{"formula": "ordered Na0.5Li0.5HS", "sg": "C2, No. 5", "xc": "PET-OMAD-S (machine-learned potential)", "G_Hill [GPa]": 7.74, "Hill-averaged Young's modulus [GPa]": 20.36, "ν_VRH": 0.316, "polycrystalline longitudinal elastic wave velocity vl [km/s]": 4.411, "speed of sound (shear waves, polycrystal) [km/s]": 2.287, "θD from the mean sound velocity [K]": 290.9}
{"formula": "InAlSeS", "sg": "P3m1", "xc": "r2SCAN+D3(BJ)", "atomic volume [A^3/atom]": 25.4}
{"formula": "ordered CaS0.5Se0.5", "sg": "R-3m, No. 166", "case": "ε = +1.5% along [0001], all other strain components zero", "xc": "HSE06", "calculated lowest direct band-gap energy E_dir [eV]": 3.976}
{"formula": "V4C2PS", "sg": "P-6m2, No. 187", "xc": "r2SCAN+SOC", "E_form [eV atom⁻¹]": -0.84}
{"formula": "Pd4YNdLa2", "sg": "Cm, No. 8", "xc": "rVV10+U", "atomic volume [A^3/atom]": 25.1}
{"formula": "ferric niobate", "sg": "Pnc2, No. 30", "xc": "HSE06", "remark": "not the ground state", "lowest zone-center optical phonon frequency (negative if imaginary) [1/cm]": 126.4}
{"formula": "ordered Mg0.75Hg0.25Te", "sg": "P-43m, No. 215", "case": "pressurized to 2 GPa", "xc": "HSE06", "calculated lowest direct band-gap energy E_dir [eV]": 2.064}
{"formula": "NbHfCa2Sb4", "sg": "P2/m, No. 10", "xc": "PBEsol", "E_form [eV atom⁻¹]": -0.58}
{"formula": "AlAu2Mg", "sg": "P4/mmm, No. 123", "xc": "HSE06", "E_form [eV atom⁻¹]": -0.47}
{"formula": "L12 Ni3Co", "sg": "Pm-3m", "xc": "rVV10", "remark": "without LO-TO splitting", "maximum zone-center phonon frequency (no LO-TO splitting) [1/cm]": 274}
{"formula": "Mo10TiTa", "sg": "P-1, No. 2", "xc": "r2SCAN+SOC", "density of states within about 0.4 eV of the Fermi energy [states/eV per atom]": 0.510}
{"formula": "Mg5CaSe6", "sg": "C2/m, No. 12", "case": "+0.5% isotropic strain within the (100) plane", "xc": "r2SCAN", "remark": "without LO-TO splitting", "maximum zone-center phonon frequency (no LO-TO splitting) [1/cm]": 316}
{"formula": "ordered Ge0.25Si0.75", "sg": "P2/m, No. 10", "case": "(010) plane strained biaxially by -1.5%, remaining dimensions unchanged", "xc": "r2SCAN+rVV10", "total energy per atom referenced to zero strain [meV/atom]": 7.043, "average in-plane normal stress (+ tensile, − compressive) [GPa]": -3.758}
{"formula": "BaCaCu2Ga2", "sg": "P-3m1", "xc": "PET-OMAD-S (machine-learned potential)", "C44 [GPa]": 10.92, "ν_VRH": 0.337, "polycrystalline longitudinal elastic wave velocity vl [km/s]": 3.530, "speed of sound (shear waves, polycrystal) [km/s]": 1.752, "θD from the mean sound velocity [K]": 208.0}
{"formula": "CdZn2BeSeTe3", "sg": "Pm, No. 6", "case": "pressurized to 2 GPa", "xc": "PBEsol", "lowest zone-center optical phonon frequency (negative if imaginary) [1/cm]": 31.70}
{"formula": "osmium tetraoxide", "sg": "I-42m, No. 121", "case": "pressurized to 2 GPa", "xc": "HSE06+D3", "calculated lowest direct band-gap energy E_dir [eV]": 4.665}
{"formula": "Ca3Sr2K", "sg": "P4/mmm, No. 123", "xc": "PBEsol", "remark": "doubtful", "isotropically averaged Drude plasma energy [eV]": 2.519, "basal-plane Drude plasma energy ħω_p [eV]": 2.682, "basal-plane resistivity scaling figure of merit (ρ0λ) [10⁻¹⁶ Ω m²]": 26.38}
{"formula": "ordered Ge0.5Si0.5S2", "sg": "I-4, No. 82", "xc": "r2SCAN", "electron band mass [m_0]": 0.94}
{"formula": "Ba2Cu", "sg": "I4/mmm", "case": "on the lattice of Ba2Ag", "xc": "MACE-MPA-0 (machine-learned potential)", "lowest zone-center optical phonon frequency (negative if imaginary) [1/cm]": 40.37}
{"formula": "PdWHf2", "sg": "P4/mmm, No. 123", "xc": "PBEsol", "E_form [eV atom⁻¹]": -0.36}
{"formula": "AlV3Nb2", "sg": "R-3m, No. 166", "case": "+1.2% isotropic strain within the (11-20) plane", "xc": "PBEsol", "atomic volume [A^3/atom]": 15.0}
{"formula": "Hf2CAl", "sg": "R3m", "xc": "PBEsol", "θD from the mean sound velocity [K]": 418.3}
{"formula": "Ti6N", "sg": "Cmmm, No. 65", "xc": "HSE12", "atomic volume [A^3/atom]": 15.0}
{"formula": "MoPd4", "sg": "I4/m", "case": "+1% biaxial strain in the (001) plane", "xc": "r2SCAN-L", "density of states within about 0.2 eV of the Fermi energy [states/eV per atom]": 0.842, "total energy per atom referenced to zero strain [meV/atom]": 1.907, "average in-plane normal stress (+ tensile, − compressive) [GPa]": 1.989}